ZnPd4Sc5(110) slab (P4/mmm), 9.2 Å thick film by optPBE-vdW (remark: doubtful) -> density of electronic states g(E) within roughly 0.2 eV on either side of the Fermi level 0.726 states/eV per atom
GaAgSc2(110) slab (P4/mmm), 7.0 Å thick film by DFT-HSE06 -> density of electronic states g(E) within roughly 0.2 eV on either side of the Fermi level 0.758 states/eV per atom
InPtSr(010) slab (Pnma), 6.8 Å thick film by DFT-PBEsol -> density of electronic states g(E) within roughly 0.2 eV on either side of the Fermi level 0.516 states/eV per atom
Ru4TiGe3(100) slab (I4/mmm), 6.4 Å thick film by DFT-HSE06 -> density of electronic states g(E) within roughly 0.2 eV on either side of the Fermi level 0.429 states/eV per atom
NiCo8Fe2Mn(010) slab (Cmm2), 15.7 Å thick film by HSE12 -> density of electronic states g(E) within roughly 0.2 eV on either side of the Fermi level 0.171 states/eV per atom, spin polarization around the Fermi energy -0.52 %, maximum local spin moment 3.891 μB
CaRuSn, (100) film, about 9 Å thick (on the ordered crystal's own axes) by rev-vdW-DF2 -> density of electronic states g(E) within roughly 0.2 eV on either side of the Fermi level 0.694 states/eV per atom
AlB2-type tantalum diboride(11-20) slab, 6.2 Å thick film by DFT (LDA) -> density of electronic states g(E) within roughly 0.2 eV on either side of the Fermi level 0.227 states/eV per atom
Bi2SnHg(110) slab (Fm-3m), 5.4 Å thick film by DFT-r2SCAN (remark: doubtful) -> density of electronic states g(E) within roughly 0.2 eV on either side of the Fermi level 0.322 states/eV per atom
Cu7Ag2 (I4/mmm) by DFT-PBEsol -> density of electronic states g(E) within roughly 0.2 eV on either side of the Fermi level 0.301 states/eV per atom, C11 189.7 GPa, C12 116.5 GPa, C13 152.4 GPa, C33 148.1 GPa, C44 86.27 GPa
Mo6Ti (Fmmm) by DFT-PBEsol -> density of electronic states g(E) within roughly 0.2 eV on either side of the Fermi level 0.707 states/eV per atom, shear modulus (VRH average) 105.0 GPa, Young's modulus (Voigt–Reuss–Hill average) 276.3 GPa, Poisson's ratio (Voigt–Reuss–Hill average) 0.316, polycrystalline P-wave velocity 6.360 km s⁻¹, polycrystalline shear wave velocity 3.300 km s⁻¹
NiV (P4/mmm) by MS-B86bl -> density of electronic states g(E) within roughly 0.2 eV on either side of the Fermi level 0.856 states/eV per atom, mean carrier speed at the Fermi energy 3.780 10⁵ m/s
U2SbN2(101) slab (I4/mmm), 3.6 Å thick film by DFT-HSE06 -> density of electronic states g(E) within roughly 0.2 eV on either side of the Fermi level 0.265 states/eV per atom, spin polarization around the Fermi energy 51.02 %, maximum local spin moment 1.385 μB
TaSn2 (I4/mcm), (101) surface, 4.3 Å film by DFT-PBEsol (remark: doubtful: the cells may differ in a second way, such as a distortion that only some of them made, so their differences needn't come from the stated change) -> density of electronic states g(E) within roughly 0.2 eV on either side of the Fermi level 0.786 states/eV per atom
InMg6Ba2(100) slab (C2/m), 15.9 Å thick film by optB88-vdW (remark: doubtful) -> density of electronic states g(E) within roughly 0.2 eV on either side of the Fermi level 0.563 states/eV per atom
Cu4NiPt4, (001) film, with a thickness of about 7 Å, orientation given in the ordered crystal's own axes by optPBE-vdW -> density of electronic states g(E) within roughly 0.2 eV on either side of the Fermi level 1.040 states/eV per atom
Rh2Ta (Cmmm) by rev-vdW-DF2 -> density of electronic states g(E) within roughly 0.2 eV on either side of the Fermi level 0.506 states/eV per atom
CuCo2Ti3(10-10) slab (P-3m1), 7.2 Å thick film by BEEF-vdW -> density of electronic states g(E) within roughly 0.2 eV on either side of the Fermi level 1.119 states/eV per atom, maximum local spin moment 0.000 μB
Fe2Pt3Ni (P4/mmm), (110) surface, 7.6 Å film by HSEsol (remark: doubtful: the run may have ended in a false, metastable or unconverged electronic or spin state) -> density of electronic states g(E) within roughly 0.2 eV on either side of the Fermi level 0.330 states/eV per atom, spin polarization around the Fermi energy -29.05 %, maximum local spin moment 3.624 μB
Ni2Ag2In5Bi (P3m1), (11-20) surface, 4.5 Å film by DFT-r2SCAN (remark: doubtful) -> density of electronic states g(E) within roughly 0.2 eV on either side of the Fermi level 0.485 states/eV per atom
Mg2InBi (Pmmn), (100) surface, 13.3 Å film by vdW-DF3-opt1 (remark: doubtful: the cells may differ in a second way, such as a distortion that only some of them made, so their differences needn't come from the stated change) -> density of electronic states g(E) within roughly 0.2 eV on either side of the Fermi level 0.486 states/eV per atom
InCoSc3(10-10) slab (P63/mmc), 11.8 Å thick film by DFT-HSE06 -> density of electronic states g(E) within roughly 0.2 eV on either side of the Fermi level 0.585 states/eV per atom
Bi4PdRh (P4/mmm) by DFT-HSE06 -> density of electronic states g(E) within roughly 0.2 eV on either side of the Fermi level 0.376 states/eV per atom
Al2CuIr(110) slab (Cmme), 8.6 Å thick film by DFT-PBEsol -> density of electronic states g(E) within roughly 0.2 eV on either side of the Fermi level 0.386 states/eV per atom
Nb5Ir4Pd (P4/mmm), (110) surface, 4.0 Å film by DFT-HSE06 -> density of electronic states g(E) within roughly 0.2 eV on either side of the Fermi level 0.732 states/eV per atom
Ga2AuMgBa (Imm2) by DFT-HSE06 -> density of electronic states g(E) within roughly 0.2 eV on either side of the Fermi level 0.414 states/eV per atom
Zn5Rh2La(010) slab (Immm), 7.5 Å thick film by DFT-r2SCAN -> density of electronic states g(E) within roughly 0.2 eV on either side of the Fermi level 0.462 states/eV per atom
Ir2Co3Ag (P3m1), (11-20) surface, 5.3 Å film by DFT-PBEsol -> density of electronic states g(E) within roughly 0.2 eV on either side of the Fermi level 1.222 states/eV per atom, spin polarization around the Fermi energy -30.28 %, maximum local spin moment 1.925 μB
In2CuNi2(11-20) slab (P3m1), 6.3 Å thick film by r²SCAN+rVV10 -> density of electronic states g(E) within roughly 0.2 eV on either side of the Fermi level 0.599 states/eV per atom
Sn3In8(100) slab (C2/m), 15.3 Å thick film by DFT-r2SCAN (remark: doubtful: the cells may differ in a second way, such as a distortion that only some of them made, so their differences needn't come from the stated change) -> density of electronic states g(E) within roughly 0.2 eV on either side of the Fermi level 0.378 states/eV per atom
RhIr2Mg6, (0001) film, with a thickness of about 8 Å, orientation given in the ordered crystal's own axes by DFT-r2SCAN -> density of electronic states g(E) within roughly 0.2 eV on either side of the Fermi level 0.390 states/eV per atom
Ti4C2PSe (P-6m2) by SOGGA -> density of electronic states g(E) within roughly 0.2 eV on either side of the Fermi level 0.412 states/eV per atom
BiAu (Fm-3m) by DFT (LDA) -> density of electronic states g(E) within roughly 0.2 eV on either side of the Fermi level 0.494 states/eV per atom, mean carrier speed at the Fermi energy 12.76 10⁵ m/s